Computed values

HfO2 in the tetragonal P42/nmc structure with Mg replacing 6.25% of the cations, charge-balanced by vacancies on 3.12% of the O sites, coherent with the (001) plane of the polar phase at -2% biaxial strain, in its own most stable orientation, one SQS supercell (Hf30Mg2O62)
functional: r2SCAN+rVV10
remark: the tetragonal cell is distorted, and is tetragonal only on average
average effective coordination number of Mg: 4.9
average bond length lav of Mg: 2.032 Å
average effective coordination number of Hf: 6.6
average bond length lav of Hf: 2.125 Å
average effective coordination number of O: 3.4
average bond length lav of O: 2.122 Å

ordered Hf0.5Zr0.5O2 (#7), H-Y pair (H_i–Y_Zr), spin-polarized, total moment 1 μB at charge state +1 and 0 μB at charge state 0, not the lowest-energy structure but a metastable one at charge state 0
functional: DD-r2SCAN
remark: the same atoms are lower as another defect
total mass-weighted distortion ΔQ (+1/0): 3.22 amu^½ Å
largest single-atom relaxation between charge states +1 and 0: 0.15 Å

SiI3OC(CH3)(CHC(CH3)(O))* → SiI2OC(CH3)(CHC(CH3)(O))* + I* on Ni/Si-terminated NiSi(010) (axes b < a < c)
functional: harmonic transition-state theory on rev-vdW-DF2
remark: this method missed its lab check on barriers; a lower, chelated state may have been missed; the barrier may be too low, as DFT didn't follow the whole path; it probably has a faster way to split
log10(kf/s⁻¹) at 200 °C: 10.1
log10(kf/s⁻¹) at 300 °C: 10.6
log10(kf/s⁻¹) at 400 °C: 11.0

4H-carborundum (#186), Cd substituting for Si, 4H polytype, charge +1, spin 3/2, on the hexagonal site of Si, about C3v symmetry, nucleus: Si with 4 C at 1.86 to 1.89 Å, 1.86 Å from the atom with the most spin, mean of 6 alike
functional: HSE06 hybrid DFT
remark: the isotropic part lacks core polarization
isotropic part of the ²⁹Si hyperfine tensor: 8.40 MHz
anisotropic part b of the silicon-29 hyperfine interaction (where A∥ = a + 2b): -0.38 MHz

planar-constrained hexagonal h-GaN with 8.33% of the cations replaced by Li and 16.7% by Si, zero stress, one Ga36Si8Li4N48 special quasirandom structure (SQS)
functional: r2SCAN+rVV10
average effective coordination number of N: 3.6
average bond length lav of N: 1.912 Å

HfO2 with the monoclinic P21/c structure, C incorporated on 1.56% of anion sites, O-site vacancies (1.56%) providing charge compensation, fully relaxed Hf32CO62 supercell
functional: HSE06 hybrid DFT
⟨ε^S⟩, static relative permittivity: 17.0
lowest principal static dielectric constant at constant strain: 14.7
ε2^S (static, ε1^S ≤ ε2^S ≤ ε3^S, principal values): 17.6
largest eigenvalue of the static dielectric tensor at fixed strain: 18.7

the reaction Al(CH3CH(CH2)CH3)3* → Al(CH3CH(CH2)CH3)2* + CH3CH(CH2)CH3* on Al/Cu-terminated θ-CuAl2(101)
functional: rev-vdW-DF2
remark: this method puts whole depositions too far uphill
reaction energy at infinite separation of the adsorbed species: -0.60 eV

the reaction SiH3Cl* → SiH3* + Cl* on Si-terminated NbSi2(10-12) precovered with 5.2 I per nm², 1.53 nm² cell
functional: harmonic transition-state theory on RPBE//rev-vdW-DF2
remark: the saddle has no imaginary mode on a rigid slab; the surface itself rearranges; the layer rearranges into a higher form than its reference, and a lower one may exist
log10(reaction probability per collision from the gas) at 300 °C, site blocking by the layer ignored: -12.1

alpha-gallium mononitride, N-Mn pair (N_i–Mn_Ga), charge 0, spin 5/2, about C1 symmetry, nucleus: Ga with 4 N at 1.91 to 1.98 Å, 3.36 Å from the atom with the most spin
functional: PBEsol on HSE06 geometries
remark: a state with opposed spins is lower; not HSE06's ground state
e²qQ/h for ⁶⁹Ga: 38.6 MHz
spin-up minus spin-down electron count in the atom's Voronoi cell: 0.037 electrons

a free-standing (100) film of 6 cation layers cut from body-centred tetragonal (P42/mnm) AlN, indexed on a 5.3 × 5.3 × 3.1 Å cell, 2×1 cell, with 2 HF taken up on each face per 33 Å² cell
functional: r2SCAN+rVV10
remark: not checked against measurements; sensitive to the arrangement of H; the k-mesh can miss a band edge
energy from the valence band maximum to the vacuum level (average of both surfaces): 8.68 eV
χ (mean of both faces): 3.92 eV
calculated Eg (counting any surface states): 4.8 eV

clean (100)-oriented TiN surface, surface Ti atom (bonded to 5 N, and to Si of the adsorbate; 0.1 Å below the adsorbate-free surface's top heavy atom) beside intact adsorbed SiCl2, surface coverage 0.86 nm⁻²
functional: r2SCAN+rVV10
shortest Ti–N bond length: 1.99 Å
distance from Ti to its farthest bonded N neighbor: 2.31 Å
d(Ti–Si_ads): 2.48 Å

periclase (magnesium monoxide), N-Ga pair (N_O–Ga_Mg), lowest-energy structure taken separately for each charge
functional: HSE06 hybrid DFT
remark: the pair may not be bound; the supercell may bias an open shell's anisotropy; not checked against measurements
biaxial strain coefficient of the defect formation energy ((001) plane, tensile positive), lowest value over all orientations, charge state +2, Fermi energy at the valence-band edge: -100 meV/%
maximum dE_f/dε over defect orientations for biaxial tensile strain in the (001) plane, q = +2, EF at the VBM: -68 meV/%
minimum ∂E_form/∂ε over orientations, uniaxial tension along [110] with lateral relaxation, charge state +2, Fermi level at Ev: -48 meV/%
upper limit over orientations of the formation energy vs. tensile strain slope, uniaxial stress along [110], charge +2, Fermi energy at the valence band edge: -32 meV/%

alpha-germanium, N-N pair (N_Ge–N_Ge), lowest-energy structure taken separately for each charge
functional: HSE06 hybrid DFT
formation energy change ΔE_form of the defect in charge state 0 for a -1.5% hydrostatic change in cell volume: -275 meV
formation energy change ΔE_form of the defect in charge state 0 for a +1.5% hydrostatic change in cell volume: 259 meV
ΔEf at -2% biaxial strain in the (001) plane, lowest-energy defect orientation, q = 0: -513 meV
ΔEf at +2% biaxial strain in the (001) plane, lowest-energy defect orientation, q = 0: 420 meV
formation enthalpy change of the defect in charge state 0 with uniaxial loading along [110] to -1% strain, preferred orientation: -221 meV
formation enthalpy change of the defect in charge state 0 with uniaxial loading along [110] to +1% strain, preferred orientation: 6 meV

Hf (hafnium metal) (#194), Fe_i migration
functional: PBEsol on r2SCAN geometries
remark: not checked against measurements
formation energy of the highest transition state for Fe migration, referenced to bulk Fe: 1.59 eV

α-aluminium oxide (#167), H-Zr pair (H_i–Zr_Al), charge +1, spin 1/2, about C1 symmetry, nucleus: O with 4 Al at 1.88 to 2.00 Å and 1 H at 2.12 Å, 2.12 Å from the atom with the most spin
functional: r2SCAN on HSE06 geometries
remark: this charge is never the stable one; in a test radical the isotropic part was over 25% off the all-electron value
isotropic part of the ¹⁷O hyperfine tensor: -19.6 MHz
A_dip(¹⁷O) (A∥ = A_iso + 2A_dip): -6.43 MHz

SiO2 on InGaZnO4 (both amorphous, model 2), O atom (bonded to 1 H at 0.97 Å, 1 Ga at 1.98 Å, 1 Zn at 2.22 Å and 1 In at 2.24 Å; bonded to the added H; 3.1 Å into the amorphous InGaZnO4 from the interface) at Mg on Ga's site with added H (charge 0; 3.3 Å into the amorphous InGaZnO4 from the interface) in a stack
functional: r2SCAN ΔSCF on HSE06 geometries
remark: atoms' shifts narrowly missed their lab check; one small model of the interface
defect-induced shift in the O 1s binding energy of the same atom: 2.08 eV